{"compound": "tetragonal LiLuS2", "space_group": "No. 141", "method": "N12", "computed E_g (direct) [eV]": 2.222}
{"compound": "tetragonal CdZn2SSe2(100) surface", "space_group": "No. 119", "system": "10.0 Å film", "method": "LDA", "computed E_g (direct) [eV]": 1.576}
{"compound": "monoclinic ZrSn2S5Se", "space_group": "No. 8", "method": "HISS", "computed E_g (direct) [eV]": 1.976}
{"compound": "trigonal ordered K1.5Na1.5Bi(11-20) surface", "space_group": "No. 156", "system": "14.1 Å film", "method": "PBEsol", "remark": "doubtful: the gap is so narrow that the bands may be crossed or inverted", "computed E_g (direct) [eV]": 0.041}
{"compound": "ordered Mg0.5Zn0.5Te", "system": "(110) thin film, about 11 Å thick", "method": "HISS", "computed E_g (direct) [eV]": 3.333}
{"compound": "YAgS2", "space_group": "C2", "system": "(100) surface, 6.6 Å film", "method": "r²SCAN+D3(BJ)-ATM", "computed E_g (direct) [eV]": 2.605}
{"compound": "LiAlSi2O6", "space_group": "C2/c", "system": "(001) surface, 9.8 Å film", "method": "HISS", "computed E_g (direct) [eV]": 6.075}
{"compound": "trigonal Pb2SnS2Te(10-10) surface", "space_group": "No. 164", "system": "14.8 Å film", "method": "HSE06", "computed E_g (direct) [eV]": 1.490}
{"compound": "orthorhombic In3P2Sb", "space_group": "No. 36", "method": "GW (G0W0@r²SCAN)", "computed E_g (direct) [eV]": 0.654}
{"compound": "orthorhombic ordered In0.8Ga0.2P0.8Sb0.2", "space_group": "No. 44", "method": "r2SCAN", "computed E_g (direct) [eV]": 0.440}
{"compound": "triclinic ZnTiO3(001) surface", "space_group": "No. 2", "system": "10.0 Å film", "method": "HSE06", "computed E_g (direct) [eV]": 4.929, "observed": "bulk ZnTiO3 (R-3): band gap = 3.1 eV"}
{"compound": "orthorhombic CdSeO4(100) surface", "space_group": "No. 31", "system": "9.9 Å film", "method": "HSE06@PBE", "computed E_g (direct) [eV]": 4.304}
{"compound": "WN2", "space_group": "P6422", "method": "HSE06", "computed E_g (direct) [eV]": 1.788}
{"compound": "orthorhombic ZnSiO3(010) surface", "space_group": "No. 30", "system": "14.4 Å film", "method": "HSE06", "computed E_g (direct) [eV]": 4.673}
{"compound": "CsPSSe2", "space_group": "Immm", "system": "(110) surface, 22.7 Å film", "method": "PBEsol", "computed E_g (direct) [eV]": 1.241}
{"compound": "triclinic LaCoN3", "space_group": "No. 2", "method": "HSE06", "computed E_g (direct) [eV]": 1.677}